First-principles data

We ran hybrid DFT (HSE06) on Li2MnVP2O8 (P2_1/m) and found that its calculated least direct gap is 3.92 eV.